gas-phase dissociative ionization e⁻ + Si(OH)(OEt) → Si(OEt) + OH⁺ + 2 e⁻ | PBE0-D3(BJ)//ωB97X-D3(BJ) (remark: not checked against measurements) | E_th (thermochemical, 0 K) 18.08 eV
Cl-atom loss on electron ionization of gaseous InCl2(OSiH3) (products: InCl(OSiH3)⁺ + Cl + 2 e⁻) | ωB97M-V//ωB97X-D3(BJ) (remark: not checked against measurements) | E_th (thermochemical, 0 K) 11.60 eV
gas-phase dissociative ionization e⁻ + AlMe2(NSi2H6) → AlMe2⁺ + NSi2H6 + 2 e⁻ | B2GP-PLYP-D3(BJ)//ωB97X-D3(BJ) (remark: not checked against measurements) | E_th (thermochemical, 0 K) 11.13 eV
gas-phase ion-pair formation e⁻ + Sn(OMe)4 → Sn(OMe)3⁻ + OCH3⁺ (rearranged) + e⁻ | r²SCAN-D4//ωB97X-D3(BJ) (remark: not checked against measurements) | E_th (thermochemical, 0 K) 7.26 eV